Calculated properties

Crystal	Space group	Case	Method	Remark	Result
quartz (silica)	P3₂21	zirconium–hydrogen defect pair (Zr_Si–Hᵢ), charge +1	r2SCAN meta-GGA	such values missed their lab check	initial-state O 1s binding-energy shift from the perfect crystal (one atom 3.4 Å from the defect's centre, the 3rd highest in value of 3 sorts there) 0.82 eV; initial-state O 1s binding-energy shift from the perfect crystal (one atom 3.4 Å from the defect's centre, the 2nd highest in value of 3 sorts there) 1.10 eV; initial-state O 1s binding-energy shift from the perfect crystal (one atom 3.4 Å from the defect's centre, the highest in value of 3 sorts there) 1.28 eV; initial-state O 1s binding-energy shift from the perfect crystal (one atom 3.6 Å from the defect's centre) 0.81 eV; initial-state O 1s binding-energy shift from the perfect crystal (one atom 3.9 Å from the defect's centre) 0.93 eV
bixbyite In2O3	Ia-3	C on O's site next to Ga on In's site, charge +2, on the In site with 6 O at 2.13 to 2.23 Å	r2SCAN meta-GGA	such values missed their lab check	initial-state O 1s binding-energy shift from the perfect crystal (one atom 3.7 Å from the defect's centre) 0.95 eV; initial-state O 1s binding-energy shift from the perfect crystal (one atom 4.0 Å from the defect's centre) 0.59 eV
beta-Ga2O3	C2/m	C on O's site next to Cl on O's site, charge -1, on the O site with 4 Ga at 1.87 to 2.07 Å and the O site with 3 Ga at 1.84 to 1.94 Å	r2SCAN meta-GGA	such values missed their lab check	initial-state O 1s binding-energy shift from the perfect crystal (mean over 2 atoms 2.5 Å from the defect's centre) -1.10 eV; initial-state O 1s binding-energy shift from the perfect crystal (mean over 2 atoms 2.8 Å from the defect's centre) -0.51 eV; initial-state O 1s binding-energy shift from the perfect crystal (mean over 2 atoms 3.8 Å from the defect's centre) -0.40 eV; initial-state O 1s binding-energy shift from the perfect crystal (mean over 2 atoms 3.9 Å from the defect's centre) -0.58 eV; initial-state O 1s binding-energy shift from the perfect crystal (one atom 4.4 Å from the defect's centre) -0.07 eV
monoclinic hafnium oxide	-	carbon–zirconium defect pair (C_O–Zr_Hf), charge -2, on the O site with 4 Hf at 2.14 to 2.25 Å	r2SCAN meta-GGA	such values missed their lab check	initial-state O 1s binding-energy shift from the perfect crystal (one atom 2.2 Å from the defect's centre) -0.67 eV; initial-state O 1s binding-energy shift from the perfect crystal (mean over 2 atoms 2.3 Å from the defect's centre) -0.50 eV; initial-state O 1s binding-energy shift from the perfect crystal (one atom 2.6 Å from the defect's centre) -0.51 eV; initial-state O 1s binding-energy shift from the perfect crystal (one atom 2.9 Å from the defect's centre) -0.46 eV; initial-state O 1s binding-energy shift from the perfect crystal (one atom 3.1 Å from the defect's centre) -0.56 eV; initial-state O 1s binding-energy shift from the perfect crystal (one atom 3.2 Å from the defect's centre, the lower in value of 2 sorts there) -0.57 eV